formula & space group & method & average volume per atom [Å3/atom] \\
\hline
HfZrMo$_4$ & F-43m, cubic & PBEsol & 17.7 \\